Compound, Space group, Case, Method, Remark, "Distance from the Au atom to its nearest neighbour, P (charge -2) [Å]", Displacement of the Au atom from the lattice site (charge -2) [Å]
InAlP2, P-4m2, Au on Al's site, DD-RSH-CAM, this charge state isn't settled, 2.46, 0.02